First-principles data

| Crystal | Space group | System | experiment | Theory | Remark | Result |
|---|---|---|---|---|---|---|
| HoMoB4 | Pbam | - | - | HSE06, without spin-orbit coupling | 4f levels left out | calculated absorber band gap in the cell 0.51 eV |
| Sr₄CaCl₁₀ | Immm | - | - | DFT-r2SCAN | - | density 2.96 g/cm³; formation energy ΔE_cp relative to the most competing phases 13 meV per atom; atomisation energy per atom 4.30 eV atom⁻¹ |
| BeWO₄ | P2/c | - | - | DFT-HSE06 | - | calculated band gap 4.77 eV |
| LiCuF2 | R-3m | - | - | the RPA on a second structure type (on r2SCAN's orbitals) | - | relative RPA total energy of the chalcopyrite-type structure 146 meV per atom; magnitude of the RPA energy difference from the chalcopyrite phase 146 meV per atom |
| ZnCrF₅ | C2/c | - | - | G0W0 from HSE06 | - | minimum spin-conserving direct band gap (HSE06+G0W0) 7.14 eV; CBM exchange splitting (G0W0, HSE06 starting point) 1.15 eV; E_g (G0W0/HSE06) 7.14 eV; valence band edge spin splitting (HSE06+G0W0) 2.20 eV |
| CoCu₈ | I4/mmm | - | - | DFT-r2SCAN | - | site magnetic moment (max.) 1.84 Bohr magnetons; net magnetization 0.00 T; modulus of the electron spin polarization P(E_F) 0.00 %; lowest energy among non-FM spin configurations, referenced to FM -7 meV per magnetic atom |
| Li₂Mn₃O₇ | P1̄ | - | - | r2SCAN+U | - | density 4.08 g/cm³; formation energy ΔE_cp relative to the most competing phases 18 meV per atom |
| TaAs | I4₁md | - | - | DFT-r2SCAN | - | shear modulus 104 GPa; modulus of elasticity in tension 264 GPa |
| rock-salt CaSe | - | - | bulk modulus = 51 GPa | r2SCAN+rVV10 | - | bulk modulus 54 GPa |
| Ca₂TeO₅ | C2/c | - | - | DFT-r2SCAN | - | net magnetic moment μ 0.00 Bohr magnetons per atom |
| Hf₃SiO₈ | P4̄3m | (110) surface | - | DFT-r2SCAN | - | surface energy 2.05 J/m^2 |
| Ti₂NbPd | P4/mmm | (110) surface | - | DFT-r2SCAN | - | surface energy 2.11 J/m^2 |